Computed values

compound; symmetry; system; method; remark; result; measured
Rh2In2Sn; P-3m1; -3% biaxial strain in the (0001) plane; PBEsol+DMFT; -; "long-time d-shell moment in the paramagnet (maximum over sites) 0.024 Bohr magnetons; maximum instantaneous local moment of a d shell 1.121 Bohr magnetons; quasi-particle mass in units of the bare band mass 1.068"; -
Mg2AsSbO6; R-3, #148; -; HSE06; doubtful: it includes the strain energy of another functional's geometry; formation enthalpy -1.79 eV/atom; -
MnCo2Pb; Fm-3m, #225; -; revTPSS; -; magnetization M 1.29 μB per atom; -
MnS2; R-3m, #166; -; N12; -; "electronic density of states near the Fermi level (within about 0.2 eV) 0.367 states/eV per atom; avg. Fermi velocity vF 1.908 10⁵ m/s; spin polarization near the Fermi level -25.28 %; largest local magnetic moment (spin contribution) 2.756 Bohr magnetons"; MnS2 (Pa-3): ordered moment 5 μB (for Mn, 4.2 K)
Ag2ScSn; P4/mmm; -; r2SCAN; -; "ρ0λ within the basal plane 14.10 10⁻¹⁶ Ω m²; c-axis resistivity scaling figure of merit (ρ0λ) 10.61 10⁻¹⁶ Ω m²"; -
HfPdZn2; F-43m, #216; -; HSE06; -; lowest optical phonon frequency at Γ (imaginary shown as negative) 121.0 1/cm; -
CdZn2S3; Cc, #9; -; HSE06; -; average distance between S and its 4 nearest neighbours 2.417 Å; -
InAl2NSb2; Cm, #8; -; LDA; -; electronic density of states near the Fermi level (within about 0.2 eV) 0.219 states/eV per atom; -
Sc3Zn2Cd; P4/mmm; -; vdW-DF2; -; electronic density of states near the Fermi level (within about 0.2 eV) 1.068 states/eV per atom; -
PdSnS2; R-3m, #166; -; HSE06; without LO-TO splitting; highest-frequency Γ mode without LO–TO splitting 250 1/cm; -
LaCdSi2; P-3m1, #164; -; HSE06; without LO-TO splitting; highest-frequency Γ mode without LO–TO splitting 292 1/cm; -
ScTi2PtN; I4/mcm; -; PBEsol; -; "stiffness matrix element C44 89.96 GPa; Poisson's ratio (Voigt–Reuss–Hill average) 0.284; polycrystalline longitudinal sound velocity 6.228 km s⁻¹; polycrystalline shear wave velocity 3.423 km s⁻¹; Debye temperature derived from elastic moduli 469.8 K"; -
VRhZn; P4/nmm, #129; -3% (001) biaxial strain, out-of-plane dimension fixed; PBEsol; doubtful: the average over energy may be far from the value at the Fermi level itself, and can even change the other way; electronic density of states near the Fermi level (within about 0.2 eV) 0.583 states/eV per atom; -
MgNa2SnSSe3; Cm, #8; lattice fixed to that of MgAg2SnSSe3; PBEsol; without LO-TO splitting; highest-frequency Γ mode without LO–TO splitting 350 1/cm; -
NiPt5Cu4Ga2; C2/m, #12; -; r2SCAN; -; "smallest first-neighbour distance of nickel 2.631 Å; longest Ni bond length in the first coordination shell 2.707 Å"; -
Pb7Se5Te2; R-3m, #166; -; r2SCAN+rVV10; -; formation enthalpy -0.62 eV/atom; -